trigonal AgYSe2 (space group P3m1) by r2SCAN+rVV10 => ΔHf -1.40 eV atom⁻¹
hexagonal Sc3La (space group P-6m2) by DFT (r2SCAN) => La 5d PDOS at EF (states/eV/La atom) 1.20, La 4f PDOS at EF (states/eV/La atom) 0.15, Sc 3d PDOS at EF (states/eV/Sc atom) 0.81
monoclinic TiNa2Se3 (space group P2_1/m) by DFT (r2SCAN) => cell volume per atom 22.5 Å3/atom
ErBi2O4I (space group P4/mmm) by DFT (r2SCAN) => elastic stiffness constant C11 172 GPa, elastic stiffness constant C12 85.6 GPa, elastic stiffness constant C13 34.0 GPa, elastic stiffness constant C33 86.6 GPa, elastic stiffness constant C44 28.9 GPa, elastic stiffness constant C66 85.2 GPa
hexagonal SnAgTm (space group P6_3mc) by DFT (r2SCAN) => shear elastic modulus 45.5 GPa, Young's modulus E 115 GPa, negative ratio of transverse to axial strain 0.26, density ρ 9.51 g cm⁻³, bulk modulus of elasticity 79.7 GPa, universal anisotropic index 0.20
tetragonal Er2Ba3O5F2 (space group I4/mmm) by DFT (r2SCAN) => cell volume per atom 17.7 Å3/atom
monoclinic InMg2Ba8 (space group C2/m) by DFT (r2SCAN) => density of states at the Fermi energy 0.69 per eV per atom
orthorhombic TiZnCs2Se4 (space group Fddd) by DFT (r2SCAN) => r²SCAN bandgap excluding SOC 2.21 eV
orthorhombic IrRh2Co (space group Pmmm) by hybrid DFT (HSE06) => theoretical band-gap energy 0.00 eV
monoclinic Th4P3N2 (space group C2/m) by DFT (r2SCAN) => cell volume per atom 22.3 Å3/atom
hexagonal Ga6Ni4Ca (space group P-6m2) by DFT (r2SCAN) => CIELAB lightness L* 83, a* coordinate in CIELAB color space -1, b* (CIELAB color) 14, chroma C* 14
trigonal PuSmSbI2 (space group P3m1) by r2SCAN+rVV10 => Fermi-level DOS including spin-orbit effects 0.59 per eV per atom
orthorhombic Pd2Sr2Sb3 (space group Cmcm) by r2SCAN+rVV10 => real part ε1 of the complex permittivity for 633 nm light -2.8, imaginary part of the relative permittivity at 633 nm 14
Mg3SnCl8 (space group R-3m) by r2SCAN+rVV10 shifted to the HSE06 gap => RI at 589 nm (polarization ⊥ c) 1.91, RI at 589 nm (along c) 1.84
triclinic Al2MgCa2Si3O12 (space group P1) by DFT (r2SCAN) => average volume of calcium atoms by Bader partitioning 11.4 Å^3, average volume of magnesium atoms by Bader partitioning 4.5 Å^3, average volume of aluminum atoms by Bader partitioning 3.4 Å^3, average volume of silicon atoms by Bader partitioning 2.8 Å^3, average volume of oxygen atoms by Bader partitioning 14.3 Å^3
NbRhSn (space group F-43m) by r2SCAN shifted to the HSE06 gap => direct optical absorption coefficient α at λ = 589 nm 20 per μm, ideal solar conversion efficiency of a 0.5 micron thick PV cell without phonon-assisted absorption 25.1 %